Computed values

When V_O–N complex near the a-Al₂O₃/a-In₃GaZn₂O₈ interface (d_int = 2.6 Å (in a-In₃GaZn₂O₈, from interface #1)) is calculated with hybrid DFT (HSE06) (remark: one site in one model; one charge is only metastable; the glass itself may hold the carrier; the defect moves or rebonds away from this site; includes a wider rearrangement of the stack; this method missed its lab check), the thermodynamic transition level ε(+3/+2) relative to the valence band maximum of amorphous In₃GaZn₂O₈ is 2.36 eV. We ran DFT-PBEsol on Pd3 on θ-TaN(0001) terminated by a full NH layer in place of the next N (most favorable lying-down configuration) (remark: an idealized termination; the flat form isn't level) and found that its shortest intracluster Pd–Pd distance is 2.57 Å, its shortest adsorbate–H(surface) distance is 1.92 Å, its net Bader charge of the cluster is -0.04 e, its Hirshfeld-partitioned net spin moment on the supported cluster is 0.0 Bohr magnetons and its cluster/support interaction energy with the isolated cluster kept at its adsorbed geometry (positive for attraction) is 2.83 eV. When the Mn_Cu–F_Cu defect pair in Cu (copper) in Fm-3m (108-site supercell, 4.59 Å apart on lattice sites 4.37 Å apart, no shared host neighbours) is calculated with RPBE on rescaled r2SCAN geometries (remark: the same calculation in r2SCAN missed its lab check on indium's pairs in Cu and Ag), the binding energy Eb (positive values indicate an attractive interaction) is 0.022 eV. When the recoil ejection of TiCl from the surface of chlorinated rutile TiO2(110), with 2.6 terminal Cl and 2.6 bridging Cl per nm² (COM kick to TiCl along the outward normal, E_recoil = 23.34 eV, 5 Ti-O bonds to slab, group's Ti at depth 2.21 Å from topmost atom, A_cell = 1.15 nm², T = 0 K, one run) is calculated with r2SCAN molecular dynamics, the maximum retarding force on the recoiling TiCl fragment is 9.31 eV/Å, the TiCl displacement along the outward normal at peak force is 1.70 Å, the TiCl desorption angle, measured from the normal as it comes clear is 16 °, the E∥ of TiCl as it clears the surface is 0.14 eV, the ro-vibrational KE of TiCl upon detachment from the surface is 0.06 eV and the total kinetic energy of the slab atoms at the moment the TiCl comes clear is 3.68 eV. We ran binary-encounter-Bethe (BEB) theory on G0W0 levels//ωB97X-D3(BJ) on gaseous TiCpMe2 (name: (cyclopentadienyl)dimethyltitanium) (remark: not checked against measurements) and found that its electron-impact total ionization cross section (TICS) at 8 eV is 0.0556 Å², its electron-impact total ionization cross section (TICS) at 10 eV is 0.657 Å², its electron-impact total ionization cross section (TICS) at 12 eV is 1.98 Å², its electron-impact total ionization cross section (TICS) at 15 eV is 4.65 Å², its electron-impact total ionization cross section (TICS) at 20 eV is 9.73 Å² and its electron-impact total ionization cross section (TICS) at 30 eV is 16.9 Å². When the etch step (*Ge)(*Si)(*SiF)GeF + F(g) → (*Ge)(*Si)GeF2 + *SiF• (F• breaking the Ge-Si dimer bond, from the Ge side) on Si₀.₅Ge₀.₅(100)-(2×1) slab with every dimer atom bonded to a single F (at a site where one Ge atom starts bonded to F at 1.74, Si at 2.40, Si at 2.47, Ge at 2.44 Å, 1.22 nm² cell) is calculated with r2SCAN+rVV10 (remark: its electronic state is in doubt; one random arrangement of the alloy; the saddle covers only a later part of the step), the ZPE correction to Ea, referenced to the start of the path is -0.01 eV and the zero-point energy correction to the transition-state energy, relative to the separated reactants is 0.03 eV. We ran DFT-PBEsol on the band of the Si-Cl stretch of Cl bonded to Si (one mode per cell) at the reacting site after the step MoO2Cl2 → MoO2Cl* + Cl* on bare p(2x2) Si(100) slab with buckled Si–Si dimers (in-plane cell area of 1.2 nm²) (remark: not checked against measurements; the product may have lower forms) and found that its IR intensity per cell with the field normal to the surface is 12 km/mol. When the reaction O-GaMe2* + MeNH2 → O-GaMe(NHMe)* + CH4 (co-reactant's ligand exchange; following O-H* + GaMe3 → O-GaMe2* + CH4; the grafted Ga is bonded to one O and one OH of the surface) on α-cristobalite SiO₂(101) with a single-silanol density of 4.9 nm⁻² (in-plane supercell area of 1.63 nm²) is calculated with r2SCAN+rVV10, the lower bound on the magnitude of the TS imaginary frequency is 699 cm^-1. We ran HSE06 on r2SCAN geometries on an O atom (bonded to 2 Ga and 1 Zn; 3.25 Å from the defect) at an O vacancy (charge 0; the missing O was bonded to 2 Ga and 1 Zn; nearest metals Ga at 1.4 Å, Zn at 1.8 Å, Ga at 2.0 Å, Zn at 3.1 Å and Zn at 3.2 Å) in gallium zinc oxide (amorphous, 1 Ga per 1 Zn) (remark: such values missed their lab check; a learned potential made the glass) and found that its C_Q (e²qQ/h) of ¹⁷O is -3.41 MHz. When CH₂N(CH₂)CH₂* → CH₂N(CH)CH₂* + H* on Pt(111) is calculated with r2SCAN+rVV10//rev-vdW-DF2 (remark: the same calculation in rev-vdW-DF2 missed its lab check), the activation barrier relative to the adsorbed reactant is 1.55 eV. We ran LDA on r2SCAN+rVV10 geometries on a freestanding (001)-oriented HfO₂ thin film 3 cation layers thick, cut from the ferroelectric orthorhombic Pca2_1 phase (polar axis along c, 2 H₂O adsorbed on each surface and 1 H⁺ transferred from the positive to the negative surface per 26 Å² cell) (remark: not checked against measurements; the bare film is only metastable) and found that its H₂O uptake energy per cell with respect to the clean slab (negative values favor uptake) is -10.373 eV. When one Pt atom on free-standing pristine monolayer 1H-WSe2, at 4% biaxial tension (at the transition state for passing through) is calculated with r2SCAN+rVV10 (remark: the top is a crossing of two electronic states), the distance from the sheet's mid-plane is 1.04 Å, the Bader partial charge of platinum is -0.42 e, the distance of closest approach between Pt and Se atoms is 2.39 Å, the distance of closest approach between Pt and W atoms is 2.47 Å and the deformation energy, E_def, of the 2D sheet is 4.90 eV.